Calculated properties

Pb<sub>0.867</sub>Rh<sub>0.133</sub>Se in No. 225, random alloy | r2SCAN+rVV10 (remark: The cell didn't keep the structure that is given, since its atoms moved up to 1.2 Å from their sites, so its values are those of a distorted form) | mixing enthalpy 51.6 meV per atom | regular solution parameter Ω 0.894 eV per shared site | net spin magnetic moment per atom 0.03 μB per atom | ρ 8.26 g/cm^3 | departure of the cell volume from Vegard's law (positive if larger) 1.2 %
Ge0.375Sn0.625Se in Pnma, random alloy | r2SCAN+rVV10 | mixing enthalpy 6.1 meV per atom | regular solution parameter Ω 0.052 eV per shared site | ρ 5.77 g/cm^3 | departure of the cell volume from Vegard's law (positive if larger) 0.5 %
AgGa(S<sub>0.75</sub>Se<sub>0.25</sub>)<sub>2</sub> in No. 122, random alloy | r²SCAN | mixing enthalpy 3.7 meV per atom | regular solution parameter Ω 0.039 eV per shared site | ρ 4.94 g/cm^3 | departure of the cell volume from Vegard's law (positive if larger) -0.2 %
(Ni<sub>0.875</sub>Mg<sub>0.125</sub>)<sub>2</sub>GeO<sub>4</sub> in No. 227, random alloy | r2SCAN+U | mixing enthalpy -2.4 meV per atom | regular solution parameter Ω -0.077 eV per shared site | net spin magnetic moment per atom 0.00 μB per atom | ρ 5.83 g/cm^3 | departure of the cell volume from Vegard's law (positive if larger) 0.0 %
Ba<sub>5</sub>V<sub>1.25</sub>Cr<sub>3.75</sub>O<sub>14</sub> in No. 12, random alloy | r2SCAN+U (remark: The cell didn't keep the structure that is given, since the atoms of one kind of site moved 0.09 Å together, so its values are those of a distorted form) | mixing enthalpy -26.6 meV per atom | regular solution parameter Ω -0.680 eV per shared site | ρ 5.65 g/cm^3 | departure of the cell volume from Vegard's law (positive if larger) 0.3 %
ZrTaSi in I4/mcm, random alloy | r²SCAN | mixing enthalpy 29.8 meV per atom | regular solution parameter Ω 0.179 eV per shared site | net spin magnetic moment per atom 0.00 μB per atom | ρ 9.49 g/cm^3 | departure of the cell volume from Vegard's law (positive if larger) -0.8 %
(Ga<sub>0.9375</sub>Y<sub>0.0625</sub>)<sub>2</sub>Se<sub>3</sub> in No. 9, random alloy | r²SCAN | mixing enthalpy 10.1 meV per atom | regular solution parameter Ω 0.429 eV per shared site | ρ 4.87 g/cm^3 | departure of the cell volume from Vegard's law (positive if larger) -0.6 %
Ga0.378Al0.622Sb in F-43m, random alloy | r2SCAN+rVV10 | mixing enthalpy 3.3 meV per atom | regular solution parameter Ω 0.028 eV per shared site | ρ 4.73 g/cm^3 | departure of the cell volume from Vegard's law (positive if larger) 0.0 %
Cd<sub>0.875</sub>Cr<sub>0.125</sub>Se in No. 186, random alloy | r2SCAN+rVV10 | mixing enthalpy 21.3 meV per atom | regular solution parameter Ω 0.390 eV per shared site | net spin magnetic moment per atom 0.25 μB per atom | ρ 5.50 g/cm^3 | departure of the cell volume from Vegard's law (positive if larger) -0.1 %
Cu3Sb0.625As0.375S4 in I-42m, random alloy | r²SCAN | mixing enthalpy 2.3 meV per atom | regular solution parameter Ω 0.079 eV per shared site | ρ 4.65 g/cm^3 | departure of the cell volume from Vegard's law (positive if larger) 0.0 %
(Al<sub>0.9375</sub>Dy<sub>0.0625</sub>)<sub>2</sub>O<sub>3</sub> in No. 167, random alloy | r²SCAN | mixing enthalpy 48.7 meV per atom | regular solution parameter Ω 2.076 eV per shared site | ρ 4.48 g/cm^3 | departure of the cell volume from Vegard's law (positive if larger) 0.0 %
GaSb<sub>0.933</sub>N<sub>0.067</sub> in No. 216, random alloy | r2SCAN+rVV10 | mixing enthalpy 78.3 meV per atom | regular solution parameter Ω 2.517 eV per shared site | ρ 5.69 g/cm^3 | departure of the cell volume from Vegard's law (positive if larger) -0.2 %
Lu<sub>0.25</sub>Bi<sub>0.75</sub>VO<sub>4</sub> in No. 88, random alloy | r²SCAN | mixing enthalpy 4.7 meV per atom | regular solution parameter Ω 0.150 eV per shared site | ρ 7.07 g/cm^3 | departure of the cell volume from Vegard's law (positive if larger) 0.1 %
Cr<sub>2</sub>Ga<sub>0.75</sub>Al<sub>0.25</sub>C in No. 194, random alloy | r²SCAN | mixing enthalpy 10.4 meV per atom | regular solution parameter Ω 0.221 eV per shared site | net spin magnetic moment per atom 0.00 μB per atom | ρ 6.14 g/cm^3 | departure of the cell volume from Vegard's law (positive if larger) 1.1 %
Mg<sub>0.5</sub>Y<sub>0.5</sub>S in No. 225, random alloy | r²SCAN | mixing enthalpy 78.4 meV per atom | regular solution parameter Ω 0.627 eV per shared site | ρ 3.75 g/cm^3 | departure of the cell volume from Vegard's law (positive if larger) 1.6 %
Ni<sub>0.917</sub>Cu<sub>0.083</sub>Nb<sub>2</sub>O<sub>6</sub> in No. 60, random alloy | r2SCAN+U | mixing enthalpy 0.7 meV per atom | regular solution parameter Ω 0.078 eV per shared site | net spin magnetic moment per atom 0.21 μB per atom | ρ 5.61 g/cm^3 | departure of the cell volume from Vegard's law (positive if larger) 0.0 %
(In<sub>0.896</sub>Lu<sub>0.104</sub>)<sub>2</sub>O<sub>3</sub> in No. 206, random alloy | r²SCAN | mixing enthalpy 8.8 meV per atom | regular solution parameter Ω 0.236 eV per shared site | ρ 7.30 g/cm^3 | departure of the cell volume from Vegard's law (positive if larger) 0.1 %
Zn<sub>0.375</sub>Mg<sub>0.625</sub>GeO<sub>3</sub> in No. 148, random alloy | r²SCAN | mixing enthalpy -1.0 meV per atom | regular solution parameter Ω -0.021 eV per shared site | ρ 5.45 g/cm^3 | departure of the cell volume from Vegard's law (positive if larger) 0.0 %
In<sub>0.978</sub>B<sub>0.022</sub>As in No. 216, random alloy | r2SCAN+rVV10 | mixing enthalpy 15.8 meV per atom | regular solution parameter Ω 1.456 eV per shared site | ρ 5.62 g/cm^3 | departure of the cell volume from Vegard's law (positive if larger) -0.1 %
In<sub>0.625</sub>Rh<sub>0.375</sub>N in No. 186, random alloy | r²SCAN (remark: The cell didn't keep the structure that is given, since its atoms lie 0.29 Å (rms) from their sites, so its values are those of a distorted form) | mixing enthalpy 189.7 meV per atom | regular solution parameter Ω 1.619 eV per shared site | ρ 7.29 g/cm^3 | departure of the cell volume from Vegard's law (positive if larger) -0.1 %
(V<sub>0.25</sub>Ti<sub>0.75</sub>)<sub>2</sub>O<sub>3</sub> in No. 15, random alloy | r2SCAN+U (remark: The cell didn't keep the structure that is given, since the atoms of one kind of site moved 0.10 Å together, so its values are those of a distorted form) | mixing enthalpy -18.6 meV per atom | regular solution parameter Ω -0.248 eV per shared site | net spin magnetic moment per atom 0.00 μB per atom | ρ 4.53 g/cm^3 | departure of the cell volume from Vegard's law (positive if larger) -0.1 %
Ni<sub>0.2</sub>Mg<sub>0.8</sub>Au<sub>2</sub>F<sub>8</sub> in No. 14, random alloy | r2SCAN+U | mixing enthalpy 0.0 meV per atom | regular solution parameter Ω 0.002 eV per shared site | net spin magnetic moment per atom 0.00 μB per atom | ρ 6.26 g/cm^3 | departure of the cell volume from Vegard's law (positive if larger) 0.0 %
Sc5Ge0.75Ga2.25 in P63/mcm, random alloy | r²SCAN | mixing enthalpy -9.6 meV per atom | regular solution parameter Ω -0.136 eV per shared site | ρ 4.37 g/cm^3 | departure of the cell volume from Vegard's law (positive if larger) -0.3 %
CuIn<sub>0.75</sub>B<sub>0.25</sub>Se<sub>2</sub> in No. 122, random alloy | r²SCAN | mixing enthalpy 34.5 meV per atom | regular solution parameter Ω 0.736 eV per shared site | ρ 5.74 g/cm^3 | departure of the cell volume from Vegard's law (positive if larger) -0.1 %